DFT results

r2SCAN shifted to the HSE06 gap run on La1 Na3 P2 (P-3m1) finished: ordinary refractive index at 589 nm = 3.79, refractive index along the c axis at 589 nm = 3.56
r2SCAN+rVV10 shifted to the HSE06 gap run on C₆H₁₀N₃O₆PZn (P-1) finished: refractive index for 589 nm light polarised at an angle of 40° to the b-axis = 1.58, n(589 nm) at 49° from c = 1.68, index of refraction at 34° to the a-axis for a wavelength of 589 nm = 1.72
r2SCAN+rVV10 shifted to the HSE06 gap run on Ra1 S4 Si1 Sr1 (P2₁/m) finished: index of refraction along b at a wavelength of 589 nm = 2.20, refractive index at 589 nm nearly normal to the bc plane = 2.20, n(589 nm) at 10° from c = 2.24
r2SCAN+rVV10 shifted to the HSE06 gap run on Cs1 S3 Tm1 Zn1 (Cmcm) finished: refractive index for 589 nm light polarised parallel to the a-axis = 2.27, index of refraction along b at a wavelength of 589 nm = 2.17, refractive index along the c axis at 589 nm = 2.29
r2SCAN shifted to the HSE06 gap run on F2 In1 (C2/c) finished: refractive index at 589 nm nearly normal to the bc plane = 1.87, index of refraction along b at a wavelength of 589 nm = 1.89, n(589 nm) at 4° from c = 1.93
r2SCAN+rVV10 shifted to the HSE06 gap run on Bi1 Br6 Ho1 (C2) finished: refractive index at 589 nm normal to the ab plane = 2.12, refractive index for 589 nm light polarised parallel to the a-axis = 2.18, index of refraction along b at a wavelength of 589 nm = 2.19
r2SCAN+rVV10 shifted to the HSE06 gap run on F6 P1 Sb1 (Pm) finished: refractive index along a* (λ = 589 nm) = 1.56, refractive index along the c axis at 589 nm = 1.58, index of refraction along b at a wavelength of 589 nm = 1.59
r2SCAN shifted to the HSE06 gap run on As2 Lu1 Na1 O7 (C2) finished: index of refraction at 23° to the a-axis for a wavelength of 589 nm = 1.71, n(589 nm) at 35° from c = 1.72, index of refraction along b at a wavelength of 589 nm = 1.73